First-principles data

| Compound | Space group | Method | Remark | Result |
|---|---|---|---|---|
| Lu3AuO6 | P-1 | N12 | - | harmonic average of the effective mass of holes over crystal directions 1.804 m_e |
| MgCd2HgSe4 | I-42m | GLLB-SC | - | harmonic average of the effective mass of holes over crystal directions 0.299 m_e |
| Rb2Li2TeSe | Imma | r²SCAN | doubtful | harmonic average of the effective mass of holes over crystal directions 0.918 m_e |
| AgAlSiS4 | I-4 | TASK | - | harmonic average of the effective mass of holes over crystal directions 1.603 m_e |
| BaSrMgP2 | Cm | r²SCAN | - | harmonic average of the effective mass of holes over crystal directions 0.585 m_e; maximum zone-centre phonon frequency ω_max of the modelled cell 309.1 cm^-1; alloy formation enthalpy from the Cmc21 parent compounds Ba2MgP2 and Sr2MgP2 9.891 meV atom⁻¹ |
| SrAl2Se4 | P4/nbm | r²SCAN | - | harmonic average of the effective mass of holes over crystal directions 0.760 m_e; VRH shear modulus G 21.28 GPa; Young's modulus E in the Hill approximation 52.81 GPa; stiffness matrix element C11 50.44 GPa; stiffness matrix element C12 21.82 GPa; stiffness matrix element C13 17.63 GPa |
| Ga2AlAsSb2 | Imm2 | LAK | - | harmonic average of the effective mass of holes over crystal directions 0.154 m_e |
| BiInS2 | R3m | LMBJ | - | harmonic average of the effective mass of holes over crystal directions 0.236 m_e |